DFT results

A Zn atom (bonded to 4 O; 3.77 Å from the defect) at an O vacancy holding one H (charge +1; as H on metal; the missing O was bonded to 1 Ga and 2 Zn; nearest metals Ga at 1.9 Å, Zn at 2.1 Å, Zn at 2.2 Å, Zn at 3.0 Å and Ga at 3.0 Å) in amorphous InGaZnO$_{4}$ with a low mass density of 5.24 g cm⁻³ was studied in r2SCAN meta-GGA (remark: such values missed their lab check; a learned potential made the glass; includes a lasting rearrangement of the glass), where its zinc-67 quadrupolar coupling C_Q equals 22.9 MHz and its quadrupolar asymmetry parameter η$_{Q}$ equals 0.68.